Simulation summary

The reaction O-[C10H23Si]* + Ru(EtCp)2 → O-Ru(EtCp)* + [C10H23Si]EtCp (Ru(EtCp)2 = bis(ethylcyclopentadienyl)ruthenium) at a full inhibitor layer of (dimethylamino)dimethyl(octyl)silane (bound by SiMe2(nOct)(NMe2) + H* → SiC10H23* + C2H7N; 2.8 per nm²), less one molecule per cell, on amorphous SiO2 with 4.1 OH per nm² (1.45 nm² cell, gas at 10 Pa) was studied in transition-state theory on rev-vdW-DF2//r2SCAN+rVV10 (remark: not checked against measurements; from a constrained structure, not a true saddle; one patch of a glass that a learned potential made; the reference layer relaxed to a lower form; the slab has a lower form; with estimated vibrations), where its log10(k/s⁻¹) from the adsorbed state at 250 °C equals -42.6. Within transition-state theory on optB88-vdW//r2SCAN+rVV10, the reaction [C6H6N]* + Ru(EtCp)2 → EtCp* + [C6H6N]Ru(EtCp) (Ru(EtCp)2 = bis(ethylcyclopentadienyl)ruthenium) at a full inhibitor layer of aniline (bound by aniline → C6H6N* + ½ H2; 4.3 per nm²) on bare NiAl(110) (0.92 nm² cell, gas at 10 Pa) (remark: not checked against measurements; a structure isn't fully relaxed; a surface atom is drawn up, over an unknown barrier; from a constrained structure, not a true saddle; with estimated vibrations) is found to have a log10(k/s⁻¹) from the adsorbed state at 250 °C of -34.5. The reaction [C2H3O2]* + Ru(acac)3 → acac* + [C2H3O2]Ru(acac)2* (Ru(acac)3 = tris(acetylacetonato)ruthenium) at a full inhibitor layer of acetic acid (bound by AcOH → C2H3O2* + ½ H2; 7.6 per nm²) on clean Ru(0001) (A = 1.57 nm², P = 10 Pa) was studied in transition-state theory on rev-vdW-DF2//r2SCAN+rVV10 (remark: not checked against measurements; a structure isn't fully relaxed; a surface atom is drawn up, over an unknown barrier; from a constrained structure, not a true saddle; its electronic state is in doubt; with estimated vibrations), where its log10(k/s⁻¹) from the adsorbed state at 250 °C equals -52.2. The reaction HfCl4 → HfCl3* + Cl* at a full inhibitor layer of methanethiol (bound by MeSH + OH* → CH3S* + H2O; 3.3 per nm²) on amorphous HfO2 with 6.7 OH/nm² (A = 1.19 nm², P = 10 Pa) was studied in transition-state theory on rev-vdW-DF2//r2SCAN+rVV10 (remark: not checked against measurements; from a constrained structure, not a true saddle; one patch of a glass that a learned potential made; the constraint may raise the top; with estimated vibrations), where its log10(k/s⁻¹) from the adsorbed state at 250 °C equals 2.6. Within transition-state theory on rev-vdW-DF2//r2SCAN+rVV10, the reaction Ru(acac)2(CO)2 → Ru(acac)2(CO)* + CO (Ru(acac)2(CO)2 = bis(acetylacetonato)dicarbonylruthenium) on O-terminated TiN(111) with 1 ML O on the sites of the next N layer and H on 1/3 of the O atoms (A = 1.62 nm², P = 10 Pa) (remark: this method missed its lab check on sticking probabilities; the saddle may be that of another motion; with estimated vibrations) is found to have a log10(k/s⁻¹) from the adsorbed state at 250 °C of -7.0. Within transition-state theory on rev-vdW-DF2//r2SCAN+rVV10, the reaction O-[C6H11]* + Hf(NMe2)4 → O-Hf(NMe2)3* + [C6H11]NMe2 (Hf(NMe2)4 = tetrakis(dimethylamido)hafnium) at a full inhibitor layer of 3-hexyne (bound by hexyne + H* → C6H11*; 2.7 per nm²), less one molecule per cell, on amorphous MoO3 with an OH density of 4.1 nm⁻², as a model of native Mo oxide (A = 1.46 nm², P = 10 Pa) (remark: not checked against measurements; from a constrained structure, not a true saddle; its electronic state is in doubt; one patch of a glass that a learned potential made; with estimated vibrations) is found to have a log10(k/s⁻¹) from the adsorbed state at 250 °C of -2.3. Within transition-state theory on optB88-vdW//r2SCAN+rVV10, the reaction [C5H7N2]* + Ru(tmm)(CO)3 → [C5H7N2]Ru(tmm)(CO)2* + CO (Ru(tmm)(CO)3 = tricarbonyl(trimethylenemethane)ruthenium) at a full inhibitor layer of 1,3-dimethylimidazol-2-ylidene (bound by IMe → C5H7N2* + ½ H2; 3.4 per nm²) on clean Cu(111) (A = 1.48 nm², P = 10 Pa) (remark: not checked against measurements; from a constrained structure, not a true saddle; with estimated vibrations) is found to have a log10(k/s⁻¹) from the adsorbed state at 250 °C of -26.8. Within transition-state theory on optB88-vdW//r2SCAN+rVV10, the reaction O-H* + Ru(EtCp)(dmpd) → O-Ru(dmpd)* + EtCpH (Ru(EtCp)(dmpd) = (2,4-dimethylpentadienyl)(ethylcyclopentadienyl)ruthenium) on hydroxylated ZrO2(-111) in the monoclinic phase, with 4.5 bridging OH/nm² (A = 1.33 nm², P = 10 Pa) (remark: r2SCAN+rVV10 missed its lab check on sticking probabilities; crowded by its periodic images) is found to have a log10(k/s⁻¹) from the adsorbed state at 250 °C of -0.8.